DFT results

Compound, Symmetry, System, Functional, Result
cubic Mo, "Im-3m, cubic", "Si_Mo-O_i pair, supercell of 108 sites, d_pair = 1.73 Å, no host neighbors in common, CN(O–Mo) = 5", r²SCAN, relaxation volume change ΔV_rel on pairing -2.1 Å³; largest shift in position of any host atom 0.18 angstrom; partial charge on silicon from Bader analysis 0.26 e; minimum Si-Mo distance 2.53 angstrom; Si off-site displacement 0.45 angstrom; partial charge on oxygen from Bader analysis -1.50 e
hexagonal Ru, "P63/mmc, hexagonal", "Al on one Ru site paired with F displaced from the center of a second, vacant Ru site, separated by 1.86 Å, their lattice sites by 2.65 Å, 2 host atoms adjacent to both, 2 Ru around F, 96-site supercell", r²SCAN, relaxation volume change ΔV_rel on pairing 0.0 Å³; largest shift in position of any host atom 0.08 angstrom; partial charge on aluminum from Bader analysis 2.06 e; minimum Al-Ru distance 2.62 angstrom; Al off-site displacement 0.10 angstrom; partial charge on fluorine from Bader analysis -0.82 e
Ir, Fm-3m, "Cu-O pair (Cu on Ir's site and O off-centre on a vacant Ir site), 108-site supercell, 2.89 Å apart, on lattice sites 2.72 Å apart, sharing 1 host neighbour, O beside 3 Ir", r²SCAN, relaxation volume change ΔV_rel on pairing 0.3 Å³; largest shift in position of any host atom 0.12 angstrom; partial charge on copper from Bader analysis 0.39 e; minimum Cu-Ir distance 2.68 angstrom; Cu off-site displacement 0.03 angstrom; partial charge on oxygen from Bader analysis -0.79 e
orthorhombic NiSi, "Pnma, orthorhombic", "pair of off-center substitutional C atoms on Ni sites, MnP type structure, 96-site supercell, 3.61 Å apart, on lattice sites 2.69 Å apart, sharing no host neighbours, each C beside 4 Si and 1 Ni", r²SCAN, relaxation volume change ΔV_rel on pairing -3.0 Å³; largest shift in position of any host atom 0.31 angstrom; partial charge on carbon from Bader analysis -2.40 e; minimum C-Si distance 1.87 angstrom; C off-site displacement 0.88 angstrom
tetragonal Al2Cu, "I4/mcm, tetragonal", "interstitial O paired with interstitial S, θ phase, 96-atom host supercell, pair separation 2.84 Å, 2 common host neighbors, O coordinated by 4 Al and S by 4 Al", r²SCAN, relaxation volume change ΔV_rel on pairing -0.7 Å³; largest shift in position of any host atom 0.60 angstrom; minimum O-Al distance 1.84 angstrom; minimum S-Al distance 2.25 angstrom
cubic AlRu, "Pm-3m, cubic", "Ti_Al-N_i pair, CsCl structure type, 108-site supercell model, r = 4.51 Å, 1 common host neighbor, N next to 2 Al and 4 Ru", r²SCAN, relaxation volume change ΔV_rel on pairing 0.1 Å³; largest shift in position of any host atom 0.33 angstrom; partial charge on titanium from Bader analysis 1.46 e; minimum Ti-Ru distance 2.59 angstrom; Ti off-site displacement 0.01 angstrom; partial charge on nitrogen from Bader analysis -1.69 e
Co, Fm-3m, "Ti-N pair (Ti on Co's site and interstitial N), 108-site supercell, 1.93 Å apart, sharing 4 host neighbours, N beside 5 Co", r²SCAN, relaxation volume change ΔV_rel on pairing 0.4 Å³; largest shift in position of any host atom 0.14 angstrom; partial charge on titanium from Bader analysis 1.41 e; minimum Ti-Co distance 2.49 angstrom; Ti off-site displacement 0.13 angstrom; partial charge on nitrogen from Bader analysis -1.32 e